Relaxed structures from a DFT study of an O vacancy holding one H in amorphous In-Hf-Zn oxide (In:Hf:Zn = 3:1:2)

They can include metastable forms and reference structures, such as a clean host or a free molecule. Learned potentials proposed many of the starting structures, and made any amorphous part.

A periodic cell (HHf10In30O84Zn20, charge +1), relaxed in r2SCAN:
145
Lattice="12.2033 0 0 0 12.2033 0 0 0 12.2033" pbc="T T T"
In 0.556 0.271 0.045
O 1.255 2.317 0.022
O 0.206 4.812 0.252
O 6.558 8.343 0.408
O 11.562 10.774 0.427
Zn 3.118 2.022 0.743
In 10.216 5.48 0.661
O 8.4 1.512 0.767
O 3.073 5.446 0.799
Hf 1.153 6.431 1.062
O 1.411 8.601 1.081
O 2.353 12.104 1.212
O 8.327 6.272 1.296
In 6.603 0.457 1.418
O 5.154 2.055 1.432
O 7.811 10.761 1.441
O 11.432 7.006 1.619
In 8.321 8.47 1.575
In 5.091 9.035 1.59
O 5.736 5.665 1.743
In 11.605 9.141 1.719
In 0.464 3.073 1.924
Zn 9.206 2.721 1.976
O 10.698 3.993 2.112
O 5.147 11.019 2.269
O 12.094 1.072 2.444
O 2.445 2.442 2.52
Hf 3.929 5.809 2.652
O 7.782 3.834 2.786
O 3.867 7.896 2.839
Zn 2.196 9.059 2.786
O 9.82 9.251 2.856
O 1.814 6.207 2.965
In 2.019 0.371 3.173
Zn 4.323 2.428 3.246
Hf 7.303 5.776 3.23
In 8.676 11.23 3.213
O 7.407 0.861 3.333
O 7.213 7.919 3.336
O 0.299 8.86 3.702
O 2.883 10.494 3.834
O 3.559 4.37 4.02
O 9.737 2.426 4.077
O 9.235 6.062 4.085
O 0.268 3.209 4.229
In 10.678 4.466 4.241
O 5.426 6.072 4.211
O 3.809 0.705 4.286
In 10.475 7.784 4.297
Hf 4.886 11.119 4.256
Hf 11.387 1.151 4.402
Hf 7.585 2.557 4.385
Zn 1.146 7.17 4.529
O 10.154 11.785 4.472
O 5.602 2.75 4.636
O 7.142 10.764 4.552
O 0.8 12.167 4.783
Zn 1.952 3.842 4.981
Zn 4.057 7.679 4.999
O 11.757 6.267 5.137
O 7.213 4.573 5.232
In 7.209 8.767 5.306
O 5.034 9.305 5.279
In 1.538 10.326 5.544
Hf 5.1 4.519 5.562
O 2.228 8.265 5.731
O 9.374 8.789 5.757
Zn 10.329 10.544 5.989
O 5.407 12.029 6.109
O 7.988 1.866 6.299
O 10.207 4.231 6.336
O 3.838 6.187 6.308
O 3.587 3.204 6.363
In 7.514 11.968 6.41
In 3.735 1.057 6.502
H 1.824 1.312 6.471
O 11.287 1.416 6.54
O 12.017 9.925 6.575
In 8.386 5.348 6.72
O 7.267 7.158 6.774
O 1.186 4.326 6.872
O 2.978 11.106 6.944
Zn 9.725 2.473 6.994
In 11.666 5.595 7.222
O 7.075 9.923 7.205
In 0.72 2.329 7.414
In 4.982 10.24 7.362
O 9.341 11.466 7.361
Zn 5.491 6.786 7.504
Zn 8.958 8.171 7.613
O 5.427 4.794 7.727
In 2.542 7.766 7.768
In 3.153 4.531 7.931
O 9.753 6.376 7.97
O 0.366 7.27 8.159
O 4.627 8.329 8.21
Zn 10.616 0.283 8.412
O 8.011 4.065 8.426
O 7.036 0.259 8.471
Zn 7.673 2.107 8.521
In 12.024 9.377 8.528
O 3.798 1.041 8.609
Zn 8.132 10.626 8.83
O 9.654 1.887 8.999
O 2.934 6.237 9.049
O 1.968 9.359 9.039
Zn 2.682 11.272 8.966
O 9.757 9.126 9.139
O 11.638 4.717 9.339
O 0.799 1.981 9.397
Zn 6.398 4.694 9.435
O 4.626 10.786 9.455
O 11.576 11.245 9.46
In 9.433 4.994 9.729
In 5.527 0.53 9.835
Zn 2.674 1.975 9.943
O 2.958 3.879 9.941
O 7.239 9.377 10.135
In 12.153 6.663 10.17
O 7.63 6.17 10.291
In 5.225 8.9 10.271
O 7.006 2.094 10.531
Zn 8.711 7.89 10.475
O 12.008 8.793 10.678
In 11.998 3.175 10.845
O 8.969 11.695 10.759
Hf 3.459 5.577 10.935
O 4.836 7.005 10.945
Hf 10.513 10.316 10.95
O 1.996 11.374 10.896
O 10.244 6.505 11.007
Hf 9.122 1.576 11.096
O 5.404 4.522 11.133
In 1.833 9.196 11.219
O 4.007 1.412 11.283
O 1.729 6.882 11.291
O 9.777 3.666 11.371
O 11.064 1.298 11.521
Zn 7.553 10.521 11.701
O 5.94 11.758 11.783
Zn 5.64 2.765 11.856
O 9.366 9.017 12.023
O 3.899 9.446 12.012
In 6.525 6.205 12.092
In 3.825 11.553 12.056

A periodic cell (HHf10In30O84Zn20, charge +1), relaxed in HSE06:
145
Lattice="12.2033 0 0 0 12.2033 0 0 0 12.2033" pbc="T T T"
O 1.233 2.3 0.01
In 0.542 0.265 0.068
O 0.235 4.787 0.321
O 11.571 10.75 0.424
O 6.549 8.335 0.462
O 8.381 1.516 0.747
Zn 3.104 2.011 0.739
In 10.236 5.493 0.692
O 3.095 5.486 0.794
Hf 1.169 6.435 1.068
O 1.415 8.609 1.074
O 2.36 12.115 1.208
O 8.337 6.278 1.298
In 6.6 0.456 1.417
O 5.151 2.044 1.423
In 5.048 9.07 1.548
O 7.816 10.77 1.456
O 11.45 7.013 1.619
In 8.314 8.474 1.594
O 5.753 5.666 1.747
In 11.614 9.138 1.734
In 0.457 3.076 1.909
Zn 9.184 2.725 1.964
O 10.683 3.982 2.111
O 5.158 11.012 2.284
O 12.098 1.079 2.428
O 2.434 2.443 2.514
Hf 3.948 5.827 2.653
O 7.776 3.826 2.8
O 3.89 7.917 2.83
Zn 2.193 9.042 2.804
O 9.83 9.235 2.851
O 1.841 6.243 2.972
In 2.034 0.382 3.168
Zn 4.331 2.431 3.237
Hf 7.318 5.779 3.229
In 8.665 11.237 3.224
O 7.418 0.867 3.321
O 7.289 7.9 3.394
O 0.304 8.859 3.697
O 2.885 10.496 3.842
O 3.569 4.373 4.006
O 9.738 2.419 4.092
O 9.264 6.027 4.051
O 0.266 3.217 4.214
In 10.675 4.446 4.246
O 5.435 6.072 4.203
O 3.809 0.708 4.289
In 10.444 7.757 4.282
Hf 4.881 11.119 4.263
Hf 11.396 1.151 4.385
Hf 7.586 2.556 4.391
O 10.178 11.775 4.435
Zn 1.121 7.179 4.544
O 5.608 2.757 4.638
O 7.156 10.773 4.574
O 0.811 12.17 4.759
Zn 1.957 3.842 4.973
Zn 4.053 7.699 5.005
O 11.74 6.272 5.15
O 7.219 4.575 5.244
In 7.221 8.776 5.329
O 5.046 9.312 5.285
In 1.546 10.343 5.548
Hf 5.102 4.527 5.553
O 2.224 8.275 5.746
O 9.392 8.777 5.757
Zn 10.34 10.539 5.968
O 5.398 12.034 6.11
O 7.979 1.856 6.309
O 10.198 4.231 6.34
O 3.849 6.19 6.293
H 1.83 1.333 6.431
O 3.594 3.216 6.369
In 7.5 11.964 6.428
In 3.742 1.069 6.504
O 11.305 1.417 6.528
O 12.037 9.964 6.593
In 8.371 5.324 6.754
O 7.285 7.152 6.78
O 1.183 4.322 6.875
O 2.976 11.115 6.944
Zn 9.734 2.457 6.975
In 11.66 5.583 7.226
O 7.05 9.924 7.209
O 9.328 11.447 7.336
In 0.731 2.326 7.4
In 4.971 10.252 7.356
Zn 5.491 6.804 7.493
Zn 8.993 8.139 7.603
O 5.433 4.816 7.729
In 2.529 7.783 7.775
In 3.161 4.556 7.918
O 9.755 6.346 7.984
O 0.35 7.269 8.16
O 4.611 8.346 8.195
Zn 10.592 0.255 8.401
O 7.025 0.244 8.477
Zn 7.674 2.096 8.518
O 8.016 4.067 8.457
In 12.021 9.374 8.527
O 3.806 1.047 8.602
Zn 8.116 10.6 8.828
O 9.643 1.863 8.988
O 2.938 6.254 9.036
O 1.954 9.357 9.047
Zn 2.674 11.269 8.965
O 9.736 9.111 9.146
O 0.811 2.008 9.376
Zn 6.399 4.706 9.446
O 11.642 4.718 9.355
O 4.615 10.793 9.446
O 11.554 11.221 9.454
In 5.524 0.526 9.835
In 9.441 4.99 9.754
Zn 2.687 2.005 9.925
O 2.988 3.905 9.919
In 12.146 6.662 10.163
In 5.203 8.909 10.244
O 7.208 9.37 10.152
O 7.644 6.163 10.325
O 6.993 2.081 10.517
Zn 8.698 7.886 10.494
O 11.998 8.783 10.665
In 11.986 3.151 10.837
O 8.965 11.677 10.76
Hf 3.464 5.597 10.925
O 4.846 7.021 10.934
O 1.974 11.368 10.902
O 10.265 6.48 11.034
Hf 10.505 10.299 10.952
Hf 9.123 1.559 11.086
O 5.404 4.539 11.146
In 1.805 9.206 11.222
O 4.001 1.413 11.274
O 1.711 6.868 11.284
O 9.803 3.638 11.355
O 11.06 1.266 11.504
Zn 7.546 10.518 11.712
Zn 5.641 2.768 11.849
O 5.916 11.756 11.793
O 9.342 9.017 12.028
O 3.883 9.464 11.983
In 3.802 11.566 12.024
In 6.52 6.221 12.103

A periodic cell (HHf10In30O84Zn20, charge +1), relaxed in r2SCAN:
145
Lattice="12.2033 0 0 0 12.2033 0 0 0 12.2033" pbc="T T T"
O 6.575 8.319 0.358
O 11.523 10.9 0.384
In 10.051 5.412 0.568
O 8.366 1.355 0.729
Zn 3.084 1.99 0.881
O 2.969 5.371 0.952
O 1.292 8.554 1.145
Hf 1.01 6.184 1.317
O 8.232 6.229 1.295
O 2.265 12.11 1.282
In 12.128 2.982 1.35
In 11.435 9.037 1.4
In 6.575 0.413 1.472
O 5.125 2.011 1.461
In 5.147 9.131 1.512
O 7.764 10.692 1.484
In 8.28 8.43 1.567
O 5.71 5.641 1.719
O 11.29 6.918 1.667
Zn 8.832 2.74 1.878
O 10.32 3.898 2.022
O 5.141 11.066 2.28
O 11.96 1.237 2.561
O 0.566 4.595 2.622
O 2.531 2.228 2.74
Hf 3.971 5.909 2.675
Zn 2.259 8.864 2.783
O 9.823 9.223 2.795
O 7.495 3.695 2.858
O 4.149 7.976 2.862
O 1.984 6.747 3.111
Hf 7.269 5.704 3.214
In 8.736 11.172 3.214
In 1.865 0.263 3.337
O 7.393 0.83 3.402
Zn 4.406 2.214 3.356
O 7.348 7.823 3.392
O 0.105 8.831 3.691
Zn 1.798 3.667 3.845
O 3.001 10.242 3.917
O 3.589 4.394 3.979
In 10.88 4.453 4.131
O 9.208 5.855 4.092
H 12.067 9.675 4.102
O 9.655 2.436 4.18
O 5.462 6.045 4.221
In 10.322 7.646 4.162
Hf 4.919 11.012 4.278
O 3.857 0.515 4.393
Hf 11.206 1.257 4.414
Hf 7.49 2.497 4.526
O 10.284 11.666 4.46
O 7.231 10.67 4.562
O 0.251 2.959 4.81
Zn 1.117 7.234 4.805
O 5.451 2.578 5.003
Zn 3.967 7.805 5.023
O 11.701 6.308 5.138
O 7.088 4.487 5.268
In 7.232 8.678 5.322
O 5.111 9.267 5.449
Hf 4.98 4.568 5.544
O 9.428 8.698 5.745
In 1.712 10.606 5.668
O 2.202 8.414 5.895
Zn 10.379 10.425 6.023
O 5.553 11.878 6.154
O 10.227 4.22 6.312
O 3.833 6.271 6.282
O 8.074 1.786 6.367
In 7.656 11.855 6.428
In 4.117 1.152 6.525
O 3.006 2.923 6.463
O 11.416 1.297 6.586
In 8.393 5.305 6.635
O 12.153 10.075 6.634
O 7.188 7.05 6.736
In 0.876 2.599 6.887
Zn 9.852 2.479 7.055
O 3.032 11.39 7.13
O 1.123 4.643 7.156
In 11.555 5.679 7.276
O 7.263 9.778 7.282
O 9.482 11.445 7.378
Zn 5.44 6.734 7.522
In 5.148 10.204 7.471
Zn 8.831 8.21 7.645
O 5.208 4.658 7.683
In 2.547 7.695 7.852
In 3.026 4.459 8.013
O 9.636 6.404 7.965
Zn 10.857 0.329 8.317
O 0.33 7.284 8.294
O 4.675 8.312 8.311
O 7.906 4.038 8.364
O 7.133 0.14 8.493
Zn 7.696 2.041 8.475
O 4.392 1.562 8.552
In 12.06 9.362 8.571
O 1.055 1.919 8.922
Zn 8.259 10.691 8.904
O 9.692 1.872 9.01
Zn 2.643 11.136 9.036
O 3.094 6.202 9.126
O 1.997 9.27 9.139
O 9.782 9.156 9.171
Zn 6.279 4.568 9.378
O 11.45 4.719 9.363
O 4.637 10.811 9.471
O 11.658 11.279 9.517
Zn 2.883 1.951 9.716
In 9.273 5.001 9.708
In 5.639 0.497 9.883
O 2.521 3.899 10.098
O 7.441 6.2 10.204
O 7.274 9.414 10.204
In 12.043 6.612 10.312
In 5.249 8.874 10.352
O 7.013 2.093 10.516
In 0.323 3.243 10.452
Zn 8.659 7.926 10.502
O 11.999 8.78 10.772
O 9.022 11.744 10.789
Hf 10.502 10.347 10.91
O 2.011 11.335 10.898
O 10.058 6.547 10.975
Hf 9.148 1.749 11.086
O 5.245 4.465 11.073
Hf 3.344 5.573 11.058
O 4.678 7.044 11.17
O 3.98 1.398 11.27
In 1.837 9.071 11.324
O 9.227 3.773 11.443
O 1.622 6.776 11.435
O 11.175 1.72 11.585
Zn 7.602 10.624 11.727
Zn 5.565 2.713 11.828
O 5.917 11.73 11.826
O 3.876 9.499 12.032
In 0.602 0.265 12.079
In 6.459 6.157 12.053
O 9.506 9.006 12.133
In 3.777 11.606 12.118
O 1.384 2.282 12.166
O 12.174 4.794 12.172

A periodic cell (HHf10In30O84Zn20, charge +1), relaxed in HSE06:
145
Lattice="12.2033 0 0 0 12.2033 0 0 0 12.2033" pbc="T T T"
O 6.569 8.318 0.402
O 11.539 10.882 0.376
In 10.063 5.408 0.572
O 8.357 1.364 0.723
Zn 3.081 1.978 0.889
O 2.989 5.403 0.935
O 1.289 8.566 1.134
Hf 1.02 6.181 1.307
O 8.246 6.239 1.284
O 2.279 12.118 1.281
In 12.146 2.996 1.364
In 11.432 9.027 1.4
In 6.58 0.412 1.474
O 5.132 1.999 1.458
In 5.119 9.151 1.49
O 7.782 10.704 1.497
O 11.311 6.917 1.617
In 8.278 8.438 1.581
O 5.727 5.636 1.704
Zn 8.843 2.735 1.889
O 10.337 3.894 2.018
O 5.164 11.05 2.302
O 11.97 1.255 2.56
O 0.585 4.602 2.616
Hf 3.994 5.915 2.667
O 2.539 2.225 2.752
O 4.166 7.977 2.847
Zn 2.255 8.851 2.781
O 9.833 9.209 2.794
O 7.505 3.692 2.868
O 1.997 6.755 3.105
Hf 7.3 5.705 3.188
In 8.727 11.174 3.23
In 1.877 0.269 3.336
O 7.405 0.834 3.396
Zn 4.416 2.209 3.354
O 7.404 7.816 3.426
O 0.099 8.82 3.685
Zn 1.804 3.67 3.848
O 3.013 10.214 3.94
O 3.598 4.409 3.979
O 9.241 5.846 4.043
In 10.874 4.45 4.143
H 12.066 9.666 4.082
O 9.662 2.434 4.191
O 5.497 6.027 4.187
In 10.298 7.645 4.178
Hf 4.92 11.005 4.29
O 3.861 0.508 4.401
Hf 11.219 1.259 4.41
O 10.296 11.668 4.434
Hf 7.495 2.498 4.532
O 7.242 10.678 4.588
O 0.241 2.974 4.814
Zn 1.101 7.227 4.795
O 5.456 2.593 4.994
Zn 3.942 7.841 5.021
O 11.683 6.313 5.147
O 7.113 4.484 5.282
In 7.238 8.683 5.335
Hf 5.003 4.586 5.525
O 5.127 9.265 5.456
In 1.705 10.607 5.661
O 9.43 8.703 5.751
O 2.183 8.403 5.909
Zn 10.386 10.438 6.012
O 3.86 6.281 6.244
O 5.542 11.877 6.167
O 10.211 4.23 6.322
O 8.062 1.775 6.374
In 7.64 11.854 6.449
In 4.094 1.135 6.533
O 2.974 2.889 6.495
O 11.419 1.306 6.585
O 12.158 10.082 6.635
In 8.375 5.29 6.679
O 7.195 7.048 6.74
In 0.863 2.605 6.902
Zn 9.845 2.475 7.041
O 3.015 11.384 7.117
O 1.114 4.645 7.152
In 11.548 5.675 7.281
O 7.247 9.778 7.289
O 9.466 11.438 7.363
Zn 5.425 6.758 7.5
In 5.149 10.209 7.47
Zn 8.844 8.196 7.641
O 5.196 4.671 7.676
In 2.531 7.713 7.861
In 3.018 4.474 7.992
O 9.636 6.388 7.975
Zn 10.828 0.32 8.316
O 0.312 7.288 8.294
O 4.653 8.332 8.3
O 7.905 4.043 8.392
O 7.123 0.125 8.505
Zn 7.694 2.031 8.488
O 4.383 1.523 8.554
In 12.052 9.361 8.564
O 1.053 1.948 8.932
Zn 8.245 10.672 8.909
O 9.679 1.864 9.005
Zn 2.64 11.124 9.032
O 3.092 6.212 9.098
O 1.978 9.27 9.146
O 9.761 9.148 9.18
Zn 6.272 4.588 9.38
O 11.456 4.722 9.373
O 4.631 10.813 9.463
O 11.64 11.256 9.498
Zn 2.892 1.979 9.713
In 9.281 4.997 9.726
In 5.638 0.491 9.888
O 2.529 3.921 10.081
O 7.455 6.196 10.229
O 7.248 9.404 10.225
In 12.04 6.615 10.306
In 5.231 8.886 10.334
O 7.008 2.077 10.515
In 0.322 3.244 10.461
Zn 8.658 7.919 10.524
O 11.992 8.775 10.758
O 9.024 11.73 10.794
Hf 10.504 10.335 10.909
O 1.993 11.336 10.904
Hf 3.347 5.589 11.04
O 10.073 6.532 10.982
Hf 9.156 1.74 11.089
O 5.24 4.476 11.073
O 4.689 7.059 11.143
O 3.978 1.397 11.27
In 1.813 9.084 11.325
O 9.247 3.762 11.44
O 1.616 6.778 11.418
O 11.182 1.695 11.562
Zn 7.598 10.624 11.737
Zn 5.567 2.716 11.823
O 5.9 11.729 11.838
O 3.863 9.511 12.015
In 0.597 0.266 12.095
In 6.451 6.18 12.052
O 9.497 9.007 12.139
In 3.762 11.612 12.091
O 1.373 2.275 12.174
O 12.189 4.775 12.174

A periodic cell (HHf10In30O84Zn20, charge +1), relaxed in r2SCAN:
145
Lattice="12.2033 0 0 0 12.2033 0 0 0 12.2033" pbc="T T T"
O 6.596 8.369 0.363
O 11.531 10.974 0.548
O 8.183 1.467 0.61
In 10.097 5.561 0.616
Zn 2.959 1.929 0.867
O 2.991 5.333 0.928
In 11.981 2.994 1.191
O 1.412 8.545 1.18
O 2.2 12.12 1.218
Hf 1.037 6.175 1.305
O 8.251 6.281 1.326
In 6.568 0.403 1.504
O 5.104 1.974 1.494
Zn 8.616 3.047 1.504
O 7.812 10.756 1.494
In 8.315 8.471 1.6
In 5.143 9.069 1.556
O 5.744 5.686 1.718
O 11.375 7.01 1.675
In 11.698 9.2 1.784
H 11.416 0.44 1.912
O 10.244 3.94 1.983
O 5.169 11.02 2.312
O 11.656 1.217 2.448
O 0.515 4.522 2.537
O 2.48 2.173 2.718
Hf 3.989 5.854 2.666
O 7.49 3.753 2.846
O 9.849 9.265 2.838
O 4.126 7.928 2.899
Zn 2.276 8.805 2.886
O 2.014 6.595 3.103
Hf 7.296 5.768 3.243
In 1.921 0.178 3.343
In 8.74 11.19 3.254
O 7.471 0.839 3.393
Zn 4.382 2.228 3.356
O 7.269 7.889 3.368
Zn 1.791 3.664 3.754
O 0.248 8.864 3.832
O 3.642 4.299 3.945
O 3.023 10.247 3.94
In 10.847 4.485 4.11
O 9.244 5.978 4.073
O 5.455 6.035 4.241
In 10.489 7.734 4.232
O 9.704 2.518 4.295
Hf 4.942 10.984 4.314
O 3.897 0.508 4.379
Hf 11.189 1.289 4.543
Hf 7.552 2.513 4.485
O 10.264 11.724 4.521
O 7.245 10.677 4.599
Zn 1.145 7.208 4.748
O 0.275 2.934 4.763
O 5.516 2.557 4.981
Zn 4.071 7.684 5.086
O 11.752 6.259 5.162
O 7.143 4.504 5.26
In 7.285 8.666 5.332
Hf 5.04 4.505 5.543
O 5.142 9.219 5.457
In 1.621 10.404 5.587
O 9.478 8.726 5.776
O 2.257 8.316 5.909
Zn 10.434 10.442 6.049
O 5.567 11.84 6.197
O 10.234 4.277 6.337
O 3.854 6.141 6.331
O 8.089 1.788 6.364
In 7.689 11.856 6.45
In 4.053 1.059 6.521
O 3.01 2.88 6.46
O 11.413 1.333 6.631
In 8.398 5.348 6.677
O 7.153 7.04 6.726
O 12.174 10.222 6.805
In 0.908 2.598 6.879
O 2.965 11.342 7.027
Zn 9.856 2.555 7.092
O 1.107 4.619 7.226
In 11.559 5.716 7.303
O 7.354 9.764 7.289
O 9.534 11.483 7.417
In 5.235 10.127 7.47
Zn 5.471 6.63 7.627
O 5.256 4.544 7.71
Zn 8.877 8.284 7.686
In 2.553 7.696 7.888
In 3.062 4.485 7.955
O 9.634 6.478 7.994
O 0.328 7.33 8.327
O 4.707 8.264 8.323
Zn 10.894 0.345 8.392
Zn 7.716 2.025 8.401
O 7.956 4.057 8.376
O 7.161 0.139 8.516
O 4.333 1.481 8.547
In 12.082 9.441 8.696
O 1.019 1.908 8.942
Zn 2.717 11.104 8.946
O 9.694 1.894 9.011
Zn 8.333 10.749 8.953
O 3.137 6.195 9.122
O 2.027 9.259 9.173
O 9.864 9.255 9.227
Zn 6.243 4.132 9.418
O 11.407 4.773 9.369
O 4.678 10.788 9.419
Zn 2.869 1.944 9.717
In 9.228 5.076 9.764
O 11.706 11.445 9.765
In 5.628 0.492 9.87
O 2.544 3.903 10.062
O 7.487 6.32 10.241
O 7.268 9.472 10.165
In 12.045 6.67 10.333
O 6.88 2.249 10.361
In 0.39 3.365 10.373
In 5.272 8.88 10.366
Zn 8.627 7.976 10.51
O 12.039 8.862 10.837
O 2.125 11.327 10.82
O 9.034 11.778 10.837
Hf 9.13 1.762 11.042
O 10.087 6.611 11.001
O 5.249 4.465 11.108
Hf 3.381 5.571 11.053
Hf 10.494 10.338 11.086
O 4.681 7.062 11.196
O 3.948 1.423 11.295
O 1.646 6.786 11.43
In 1.904 9.058 11.356
O 9.146 3.811 11.506
O 11.074 1.738 11.644
In 0.571 0.243 11.681
Zn 7.58 10.613 11.743
O 5.914 11.764 11.816
Zn 5.474 2.706 11.896
In 6.483 6.186 12.044
O 3.92 9.512 12.048
O 1.296 2.259 12.067
O 12.17 4.836 12.126
O 9.371 9.049 12.096
In 3.791 11.614 12.162

A periodic cell (HHf10In30O84Zn20, charge +1), relaxed in HSE06:
145
Lattice="12.2033 0 0 0 12.2033 0 0 0 12.2033" pbc="T T T"
O 6.587 8.377 0.407
O 11.548 10.919 0.541
O 8.116 1.497 0.582
In 10.114 5.582 0.634
Zn 2.926 1.934 0.856
O 3.017 5.367 0.909
In 11.957 2.999 1.167
O 1.42 8.555 1.173
O 2.201 12.133 1.212
Hf 1.055 6.163 1.293
O 8.265 6.297 1.319
In 6.562 0.399 1.508
O 5.109 1.959 1.49
Zn 8.609 3.072 1.471
In 5.106 9.094 1.532
O 7.822 10.774 1.506
O 11.403 7.012 1.636
In 8.309 8.485 1.615
O 5.767 5.685 1.712
In 11.705 9.181 1.795
H 11.382 0.503 1.932
O 10.249 3.951 1.971
O 5.183 11.007 2.337
O 11.686 1.25 2.465
O 0.531 4.515 2.504
O 2.493 2.167 2.716
Hf 4.015 5.86 2.66
O 9.856 9.255 2.836
O 7.51 3.757 2.85
O 4.145 7.93 2.888
Zn 2.278 8.784 2.889
O 2.031 6.597 3.098
Hf 7.327 5.774 3.229
In 1.93 0.185 3.34
Zn 4.393 2.222 3.344
In 8.732 11.192 3.269
O 7.498 0.844 3.381
O 7.321 7.883 3.403
Zn 1.793 3.662 3.734
O 0.238 8.837 3.827
O 3.652 4.309 3.936
O 9.286 5.973 4.023
O 3.023 10.227 3.961
In 10.842 4.48 4.123
O 5.482 6.024 4.218
In 10.481 7.73 4.24
O 9.722 2.524 4.312
Hf 4.933 10.973 4.329
O 3.899 0.501 4.391
Hf 7.571 2.517 4.478
O 10.281 11.732 4.49
Hf 11.208 1.294 4.553
O 7.255 10.69 4.626
Zn 1.136 7.193 4.745
O 0.274 2.957 4.772
O 5.539 2.574 4.944
Zn 4.061 7.697 5.095
O 11.741 6.256 5.172
O 7.175 4.508 5.266
In 7.296 8.67 5.343
Hf 5.071 4.507 5.518
O 5.159 9.212 5.467
In 1.611 10.398 5.585
O 9.481 8.726 5.774
O 2.25 8.303 5.921
Zn 10.432 10.453 6.033
O 5.542 11.825 6.219
O 3.877 6.126 6.306
O 8.081 1.782 6.371
O 10.223 4.287 6.354
In 4.002 1.02 6.532
O 2.996 2.855 6.488
In 7.67 11.863 6.465
O 11.424 1.348 6.637
In 8.382 5.331 6.727
O 7.162 7.037 6.731
O 12.168 10.198 6.793
In 0.904 2.618 6.89
O 2.902 11.36 7.015
Zn 9.849 2.552 7.089
O 1.108 4.631 7.237
In 11.553 5.719 7.307
O 7.357 9.759 7.292
O 9.521 11.483 7.398
In 5.266 10.113 7.476
Zn 5.46 6.641 7.609
O 5.261 4.544 7.7
Zn 8.894 8.269 7.678
In 3.075 4.516 7.912
In 2.53 7.722 7.904
O 9.636 6.463 8.009
O 0.314 7.342 8.326
O 4.69 8.275 8.31
Zn 10.87 0.337 8.39
Zn 7.724 2.01 8.425
O 7.971 4.056 8.408
O 7.154 0.12 8.524
O 4.302 1.408 8.549
In 12.066 9.448 8.69
O 1.018 1.959 8.949
Zn 2.711 11.102 8.939
O 9.692 1.88 9.029
Zn 8.328 10.732 8.957
O 3.145 6.209 9.095
O 9.851 9.246 9.229
O 2.005 9.269 9.182
Zn 6.237 4.124 9.424
O 11.426 4.793 9.375
O 4.668 10.784 9.401
Zn 2.874 1.954 9.71
In 9.245 5.061 9.792
O 11.685 11.426 9.755
In 5.624 0.48 9.868
O 2.591 3.929 10.037
O 7.236 9.456 10.171
O 6.828 2.248 10.328
In 0.484 3.453 10.35
O 7.512 6.3 10.277
In 12.039 6.692 10.327
In 5.248 8.898 10.348
Zn 8.618 7.965 10.524
O 12.03 8.856 10.82
O 2.096 11.334 10.824
O 9.019 11.749 10.837
Hf 3.402 5.598 11.035
O 10.102 6.595 11.014
Hf 9.158 1.723 11.066
O 5.249 4.483 11.12
Hf 10.489 10.322 11.089
O 4.7 7.085 11.175
O 3.926 1.432 11.305
O 1.646 6.79 11.409
In 1.878 9.074 11.359
O 9.186 3.776 11.502
In 0.554 0.233 11.712
O 11.021 1.601 11.784
Zn 7.563 10.595 11.752
O 5.886 11.758 11.818
Zn 5.473 2.703 11.893
O 1.254 2.264 12.03
O 3.9 9.53 12.028
O 12.191 4.827 12.111
In 6.481 6.21 12.05
O 9.341 9.05 12.092
In 3.768 11.63 12.136
